DFT results

hydroxylated monoclinic HfO2(-111) surface with 2.3 terminal and 2.3 bridging OH groups per nm², reaction O-H* + MoF6 → O-MoF5* + HF (with that O pulled off the surface), lateral cell area: 1.31 nm² by optB88-vdW//r2SCAN+rVV10 (remark: not checked against measurements) -> reaction energy (from the separated reactants to the separated products) -2.38 eV
bare (100) face of TiN, reaction Ru(EtCp)2 → C14H17Ru* + H* (by C-H scission, on the surface's metal atoms; Ru(EtCp)2 = bis(ethylcyclopentadienyl)ruthenium) at a full inhibitor layer of diethyl disulfide (bound by Et2S2 → 2 C2H5S*; 2.8 per nm²), less one molecule per cell,, lateral cell area: 1.78 nm² by r2SCAN+rVV10 (remark: not checked against measurements; other bonds change too) -> reaction energy (from the separated reactants to the adsorbed products) 1.13 eV
amorphous SiO2 with 4.1×10¹⁴ OH/cm², reaction O-[C3H9Si]* + ZrCp(NMe2)3 → O-Zr(C5H5)(NMe2)2* + [C3H9Si]NMe2 (ZrCp(NMe2)3 = (cyclopentadienyl)tris(dimethylamido)zirconium) at a full inhibitor layer of (dimethylamino)trimethylsilane (bound by SiMe3(NMe2) + H* → SiC3H9* + C2H7N; 2.8 per nm²), less one molecule per cell,, lateral cell area: 1.45 nm² by HSE06-D3(BJ)//r2SCAN+rVV10 (remark: not checked against measurements; one patch of a glass that a learned potential made; the slab has a lower form) -> reaction energy (from the separated reactants to the separated products) 0.24 eV
amorphous Al2O3 with 7.2 OH per nm², reaction ZnEt2 → ZnEt* + Et* (ZnEt2 = diethylzinc), 1.11 nm² cell by r2SCAN+rVV10 (remark: not checked against measurements; one patch of a glass that a learned potential made; other bonds change too; the slab has a lower form) -> reaction energy (from the separated reactants to the adsorbed products) -0.31 eV
clean Cu(111), reaction [C4H9S]* + AlH3(NMe3) → H* + [C4H9S]AlH2(NMe3) (AlH3(NMe3) = trihydrido(trimethylamine)aluminium) at a full inhibitor layer of butanethiol (bound by BuSH → C4H9S* + ½ H2; 6.1 per nm²), less one molecule per cell,, lateral cell area: 1.48 nm² by r2SCAN+rVV10 (remark: not checked against measurements) -> reaction energy (from the separated reactants to the adsorbed products) -1.24 eV, reaction energy (from the separated reactants to the separated products) 0.64 eV
Mo(110), with half a layer of O in threefold hollows (2×1), reaction Ru(tmm)(CO)3 → C7H5O3Ru* + H* (by C-H scission, on the surface's metal atoms; Ru(tmm)(CO)3 = tricarbonyl(trimethylenemethane)ruthenium), 1.12 nm² cell by optB88-vdW//r2SCAN+rVV10 (remark: not checked against measurements) -> reaction energy (from the separated reactants to the adsorbed products) -0.80 eV
clean Ru(0001), reaction HfCl4 → HfCl3* + Cl* at a full inhibitor layer of acetone (bound by acetone → C3H5O* + ½ H2; 4.4 per nm²), less one molecule per cell,, lateral cell area: 1.57 nm² by r2SCAN+rVV10 (remark: not checked against measurements; the inhibitors move aside, over an unknown barrier) -> reaction energy (from the separated reactants to the adsorbed products) -1.92 eV
NH2/NH-terminated amorphous Si3N4 (4.3 NH2/nm², 4.3 NH/nm²), reaction [C2H5S2]* + Ru(tmm)(CO)3 → [C2H5S2]Ru(tmm)(CO)2* + CO (Ru(tmm)(CO)3 = tricarbonyl(trimethylenemethane)ruthenium) at a full inhibitor layer of 1,2-ethanedithiol (bound by ethanedithiol + NH2* → C2H5S2* + NH3; 3.4 per nm²), less one molecule per cell,, lateral cell area: 1.16 nm² by r2SCAN+rVV10 (remark: not checked against measurements; its edge-sharing tetrahedra may be unusually reactive; one patch of a glass that a learned potential made; the reference layer relaxed to a lower form; the slab has a lower form) -> reaction energy (from the separated reactants to the adsorbed products) 0.34 eV, reaction energy (from the separated reactants to the separated products) 0.48 eV
amorphous MoO3, OH coverage 4.1 nm⁻² (native MoOx model), reaction O-H* + Mo(MeCp)(CO)2(NO) → O-Mo(CO)2(NO)* + MeCpH (Mo(MeCp)(CO)2(NO) = dicarbonyl(methylcyclopentadienyl)(nitrosyl)molybdenum), lateral cell area: 1.46 nm² by r2SCAN+rVV10 (remark: not checked against measurements; a structure isn't fully relaxed; one patch of a glass that a learned potential made) -> reaction energy (from the separated reactants to the separated products) -0.13 eV, desorption energy of the gaseous product 0.85 eV
O-precovered W(110) (θ = 0.5 ML, threefold hollows, 2×1 structure), reaction MoCl5 → MoCl4* + Cl* at a full inhibitor layer of butanethiol (bound by BuSH → C4H9S* + ½ H2; 5.3 per nm²), lateral cell area: 1.70 nm² by rev-vdW-DF2//r2SCAN+rVV10 (remark: not checked against measurements; a product has no bond to the surface, and might desorb; includes a rearrangement of the surface; the inhibitors move aside, over an unknown barrier) -> reaction energy (from the separated reactants to the adsorbed products) -0.35 eV